Simulation summary

| compound | space group | case | theory | remark | result | observed |
|---|---|---|---|---|---|---|
| InGaPSb | Pmm2 | on the lattice of InGaAsSb | MACE-MPA-0 (machine-learned potential) | - | frequency of the lowest Γ-point optical mode (negative values denote imaginary frequencies) 68.78 cm⁻¹ | - |
| Pb2BiTaO6 | I4/m | - | PBE | doubtful: it includes the strain energy of another functional's geometry | formation energy from the elements -1.7 eV per atom | - |
| indium (In) | R-3m | - | MS2 | - | density of electronic states g(E) within roughly 0.4 eV on either side of the Fermi level 0.435 states/eV per atom | - |
| GaInAsSb | P3m1 | -0.75% biaxial strain in the (0001) plane | PET-OMAD-S (machine-learned potential) | - | strain energy 1.050 meV/atom; mean in-plane stress (negative in compression) -0.778 GPa | - |
| In2Ga2NAs3 | Pm | - | PBEsol | - | formation energy from the elements -0.1 eV per atom | - |
| LaIrPb3 | I4mm | - | r²SCAN | - | density of electronic states g(E) within roughly 0.2 eV on either side of the Fermi level 0.343 states/eV per atom | - |
| InB5N5P | P3m1 | - | rev-vdW-DF2 | - | density of electronic states g(E) within roughly 0.4 eV on either side of the Fermi level 0.146 states/eV per atom | - |
| ordered Ta0.5Nb0.5N | P-6 | - | PET-OMAD-S (machine-learned potential) | - | formation energy from the elements -1.3 eV per atom | - |
| In6P5As | C222 | -2.4% biaxial strain in the (001) plane | GFN1-xTB (tight binding) | - | volume 26 Å³ per atom | - |
| AlBN2 | Cm | +1% biaxial strain in the (001) plane, other dimensions held | PET-OMat-S (machine-learned potential) | - | strain energy 2.859 meV/atom; mean in-plane stress (negative in compression) 5.062 GPa | - |
| zinc-blende ZnTe | - | +1.5% biaxial strain in the (110) plane | PBE | doubtful | total (electronic + ionic) dielectric constant 13 | unstrained ZnTe (zincblende, F-43m): static permittivity 10.1 (single crystal, clamped) |
| hexagonal close-packed ruthenium | - | -0.5% biaxial strain in the (0001) plane | optB88-vdW | - | density of electronic states g(E) within roughly 0.2 eV on either side of the Fermi level 0.820 states/eV per atom; average vF 6.793 10⁵ m/s; strain energy 1.275 meV/atom; mean in-plane stress (negative in compression) -3.241 GPa | - |